Simulation summary

According to r2SCAN+rVV10, C6H4N2O5 (P212121, no. 19) has an E_f of -0.30 eV per atom.
According to r2SCAN meta-GGA, LaMgPH2 (P4mm) has an average La Bader charge of 1.73 e, an average Mg Bader charge of 1.65 e, an average P Bader charge of -1.82 e and an average H Bader charge of -0.78 e.
According to r2SCAN meta-GGA, DyTi2Ga4 (I4/mmm) has a Dy 5d PDOS per atom integrated over occupied states of 2.3, a Dy 5d-band center vs. E_F (occupied states) of -2.31 eV, a Ti 3d PDOS per atom integrated over occupied states of 2.9, a Ti 3d-band center vs. E_F (occupied states) of -1.50 eV, a Ga 4s PDOS per atom integrated over occupied states of 1.1 and a Ga 4s-band center vs. E_F (occupied states) of -6.78 eV.
At the r2SCAN meta-GGA level, Hf2PtZn (P4/mmm, no. 123) shows a Hf 5d PDOS per atom integrated over occupied states of 3.2, a Hf 5d-band center vs. E_F (occupied states) of -2.77 eV, a Pt 5d PDOS per atom integrated over occupied states of 8.9, a Pt 5d-band center vs. E_F (occupied states) of -4.34 eV, a Zn 3d PDOS per atom integrated over occupied states of 9.9 and a Zn 3d-band center vs. E_F (occupied states) of -7.70 eV.
According to r2SCAN+rVV10, (HBr)(HI) (Cm, no. 8) has an average volume per atom of 25.0 A^3/atom.
According to r2SCAN meta-GGA, CaAlGe (P-6m2, no. 187) has a lightness (L*) of 74, an a* of 0.00, a b* of 2 and a C* (CIELAB color) of 2.
At the r2SCAN meta-GGA level, CePH (P63/mmc, no. 194) shows an energy above the convex hull of 53 meV atom⁻¹, a cohesive energy (E_coh) of 4.36 eV per atom and a density of 5.88 g cm⁻³.
According to r2SCAN meta-GGA, KBeVSe3 (Cmcm, no. 63) has a CBM effective mass of 1.50 m0.
According to r2SCAN+rVV10 shifted to the HSE06 gap, CaZnPI (R-3m, no. 166) has an index of refraction at 589 nm for light polarized perpendicular to the c-axis of 2.79 and a refractive index n in the crystallographic c direction at λ = 589 nm of 2.64.
According to r2SCAN meta-GGA, Fe2TiIn (P4/mmm, no. 123) has a relative change in magnetic moment per unit volumetric strain, (dM/M)/(dV/V) of 1.06 and a bulk modulus under hydrostatic loading of 104 GPa.
At the r2SCAN+rVV10 level, RbCeHgSe3 (Cmcm, no. 63) shows a centre of gravity of the occupied Hg 5d states with respect to the top of the valence band of -7.81 eV, a Se 4p PDOS per atom integrated over occupied states of 4.8 and a centre of gravity of the occupied Se 4p states with respect to the top of the valence band of -2.72 eV.
At the r2SCAN meta-GGA level, LaMg4Pt (Pmma, no. 51) shows a R at λ = 450 nm of 60 %, a R at λ = 550 nm of 60 %, a R at λ = 633 nm of 68 % and a R at λ = 650 nm of 68 %.
According to r2SCAN meta-GGA, YSc2Cu (Immm, no. 71) has a nearest-neighbour bond length d(Sc–Cu) of 2.77 angstrom and a nearest-neighbour bond length d(Y–Cu) of 3.04 angstrom.
According to r2SCAN shifted to the HSE06 gap, Ag2MoO4 (Cm) has a static index of refraction (electronic only) of 2.25, a high-frequency dielectric constant of 5.07, an index of refraction n for 589 nm light of 2.35, a long-wavelength birefringence of 0.109, a birefringence at 589 nm of 0.134 and a ν_d of 16.
According to r2SCAN meta-GGA, Y3SiN (Cmcm, no. 63) has a number of electrons per f.u. not assigned to any atom of 0.07.
At the r2SCAN meta-GGA level, CuGePSe (R3m, no. 160) shows a compression modulus of 78 GPa.